Simulation summary

r2SCAN+rVV10 gives t-phase (P42/nmc) ZrO2 with Ce dopants on 12.5% of cation sites filling adjacent cation planes in turn, planes normal to c in the polar phase (fully relaxed Zr28Ce4O64 supercell) (remark: this method missed its lab check) an energy above the polar orthorhombic phase (Pca2_1) of 1.1 meV per formula unit.
DFT (r2SCAN) gives monoclinic (P21/c) ZrO2 with In on 3.12% of the cation sites and Nb on 3.12% of the cation sites (stress-free, one quasi-random Zr30InNbO64 cell) (remark: not checked against measurements) an energy above the polar orthorhombic phase (Pca2_1) of -47.4 meV per formula unit.
HSE06 on r2SCAN+rVV10 geometries gives Er-doped tetragonal (P42/nmc) Hf0.5Zr0.5O2 with Er on 6.25% of cation sites and compensating vacancies on 1.56% of O sites (σ = 0, single SQS configuration, Hf15Zr15Er2O63) (remark: the same calculation in r2SCAN+rVV10 missed its lab check) an energy above the polar orthorhombic phase (Pca2_1) of 23.2 meV per formula unit.
DFT (PBEsol) gives (Ca, Mo) co-doped monoclinic ZrO2 (P21/c) with 3.12% Ca and 3.12% Mo on the cation sites (σ = 0, single SQS configuration, Zr30CaMoO64) (remark: not checked against measurements) an energy above the polar orthorhombic phase (Pca2_1) of -46.8 meV per formula unit.
r2SCAN+rVV10 predicts that dual cation-doped m-ZrO2 (P21/c) with La on 12.5% and Ti on 6.25% of cation sites and charge-compensating vacancies on 3.12% of O sites (σ = 0, single SQS configuration, Zr26La4Ti2O62) (remark: not checked against measurements; the polar phase is strongly distorted) has an energy above the polar orthorhombic phase (Pca2_1) of 1.8 meV per formula unit.
r2SCAN+rVV10 gives antipolar orthorhombic (Pbca) Hf0.5Zr0.5O2 with Ge on 6.25% of cation sites and uncompensated O vacancies on 1.56% of O sites (σ = 0, single SQS configuration, Hf15Zr15Ge2O63) (remark: not checked against measurements) an energy above the polar orthorhombic phase (Pca2_1) of -9.2 meV per formula unit.
r2SCAN+rVV10 predicts that non-polar orthorhombic (Pbcn) HfO2 with Ca on 3.12% of the cation sites, compensating vacancies on 1.56% of the O sites and uncompensated vacancies on 1.56% of the O sites (σ = 0, single SQS configuration, Hf31CaO62) (remark: not checked against measurements) has an energy above the polar orthorhombic phase (Pca2_1) of 91.7 meV per formula unit.
DFT (PBEsol) gives antipolar orthorhombic (Pbca) Hf0.5Zr0.5O2 with Al on 18.8% of the cation sites and compensating vacancies on 4.69% of the O sites (stress-free, one quasi-random Hf13Zr13Al6O61 cell) (remark: not checked against measurements) an energy above the polar orthorhombic phase (Pca2_1) of -2.9 meV per formula unit.
HSE06 on r2SCAN+rVV10 geometries predicts that monoclinic ZrO2, space group P21/c, with C substituted on 3.12% of the cation sublattice (σ = 0, single SQS configuration, Zr31CO64) (remark: not checked against measurements) has an energy above the polar orthorhombic phase (Pca2_1) of -66.9 meV per formula unit.
r2SCAN+rVV10 gives non-polar orthorhombic (Pbcn) HfO2 with Ce on 6.25% of the cation sites, with the dopants filling adjacent cation planes in turn, normal to the polar phase's c axis (fully relaxed Hf30Ce2O64 supercell) (remark: not checked against measurements) an energy above the polar orthorhombic phase (Pca2_1) of 64.3 meV per formula unit.
DFT (LDA) predicts that In/Nb co-doped tetragonal Hf0.5Zr0.5O2 (P42/nmc) with 12.5% In and 12.5% Nb on the cation sites (σ = 0, single SQS configuration, Hf12Zr12In4Nb4O64) (remark: the same calculation in r2SCAN+rVV10 missed its lab check) has an energy above the polar orthorhombic phase (Pca2_1) of 33.8 meV per formula unit.
DFT (r2SCAN) gives dual cation-doped m-Hf0.5Zr0.5O2 (P21/c) with Al on 3.12% and Ga on 3.12% of cation sites and charge-compensating vacancies on 1.56% of O sites (σ = 0, single SQS configuration, Hf15Zr15AlGaO63) (remark: not checked against measurements) an energy above the polar orthorhombic phase (Pca2_1) of -53.2 meV per formula unit.
r2SCAN+rVV10 gives titanium-doped HfO2, orthorhombic, space group Pbcn (No. 60), 6.25% cation-site doping (σ = 0, single SQS configuration, Hf30Ti2O64) (remark: not checked against measurements) an energy above the polar orthorhombic phase (Pca2_1) of 44.7 meV per formula unit.
HSE06 on r2SCAN+rVV10 geometries predicts that ZrO2 in the monoclinic P21/c structure, Si content 6.25% of cation sites, uncompensated oxygen-vacancy content 3.12% of oxygen sites (σ = 0, single SQS configuration, Zr30Si2O62) (remark: not checked against measurements) has an energy above the polar orthorhombic phase (Pca2_1) of -50.8 meV per formula unit.
HSE06 on r2SCAN+rVV10 geometries gives tetragonal (P42/nmc) ZrO2 doped with 12.5 at.% Te (cation basis) (σ = 0, single SQS configuration, Zr28Te4O64) (remark: the same calculation in r2SCAN+rVV10 missed its lab check) an energy above the polar orthorhombic phase (Pca2_1) of 61.1 meV per formula unit.
r2SCAN+rVV10 gives tetragonal (P42/nmc) HfO2 with Sm on 6.25% of the cation sites and compensating vacancies on 1.56% of the O sites (stress-free, one quasi-random Hf30Sm2O63 cell) (remark: this method missed its lab check; the tetragonal cell is distorted, and is tetragonal only on average) an energy above the polar orthorhombic phase (Pca2_1) of 38.6 meV per formula unit.
HSE06 on r2SCAN+rVV10 geometries predicts that 12.5 cat.% Y-doped monoclinic (P21/c) ZrO2 with charge-compensating vacancies on 3.12% of the oxygen sites and the dopants filling consecutive cation planes perpendicular to the c axis of the polar phase (fully relaxed Zr28Y4O62 supercell) (remark: not checked against measurements; the polar phase is strongly distorted) has an energy above the polar orthorhombic phase (Pca2_1) of -33.6 meV per formula unit.
HSE06 on r2SCAN+rVV10 geometries predicts that monoclinic ZrO2, space group P21/c, with C substituted on 6.25% of the cation sublattice (σ = 0, single SQS configuration, Zr30C2O64) (remark: not checked against measurements) has an energy above the polar orthorhombic phase (Pca2_1) of -68.6 meV per formula unit.
DFT (PBEsol) gives Hf0.5Zr0.5O2:La,F (antipolar Pbca, La = 12.5% of cations, F = 6.25% of anions) (σ = 0, single SQS configuration, Hf14Zr14La4O60F4) (remark: not checked against measurements) an energy above the polar orthorhombic phase (Pca2_1) of -3.7 meV per formula unit.
r2SCAN+rVV10 predicts that Ni-doped monoclinic HfO2 (P21/c) with Ni on 9.38% of cation sites and charge-compensating vacancies on 4.69% of O sites (σ = 0, single SQS configuration, Hf29Ni3O61) (remark: not checked against measurements) has an energy above the polar orthorhombic phase (Pca2_1) of -26.2 meV per formula unit.
DFT (r2SCAN) gives non-polar orthorhombic (Pbcn) HfO2 where Ta fills 12.5% and charge-compensating vacancies fill 3.12% of the cation sites (σ = 0, single SQS configuration, Hf27Ta4O64) (remark: not checked against measurements) an energy above the polar orthorhombic phase (Pca2_1) of -9.8 meV per formula unit.
DFT (r2SCAN) predicts that Hf0.5Zr0.5O2 + 9.38 at.% Ce (cation basis), orthorhombic Pbca, antipolar (σ = 0, single SQS configuration, Zr15Hf14Ce3O64) (remark: not checked against measurements) has an energy above the polar orthorhombic phase (Pca2_1) of -6.9 meV per formula unit.
DFT (r2SCAN) gives Ni-doped monoclinic Hf0.5Zr0.5O2 (P21/c) with Ni on 9.38% of cation sites and charge-compensating vacancies on 4.69% of O sites (σ = 0, single SQS configuration, Zr15Hf14Ni3O61) (remark: not checked against measurements) an energy above the polar orthorhombic phase (Pca2_1) of -44.5 meV per formula unit.
DFT (PBEsol) gives (Sc, Nb) co-doped monoclinic ZrO2 (P21/c) with 6.25% Sc and 6.25% Nb on the cation sites (σ = 0, single SQS configuration, Zr28Sc2Nb2O64) (remark: not checked against measurements) an energy above the polar orthorhombic phase (Pca2_1) of -52.9 meV per formula unit.